PBEsol on r2SCAN+rVV10 geometries predicts that rutile TiO<sub>2</sub> with 1 Ti replaced by V and 1 O by N in a supercell of 8 formula units (lowest arrangement found, stress-free, space group Cm, the ideal rutile cell's axes a ≤ b) (remark: not checked against measurements) has a mean Born effective charge of V along a of 5.36 e, a mean Born effective charge of V along b of 5.36 e, a mean Born effective charge of V along c of 6.42 e, a mean Born effective charge of Ti along a of 6.14 e, a mean Born effective charge of Ti along b of 6.14 e and a mean Born effective charge of Ti along c of 7.48 e.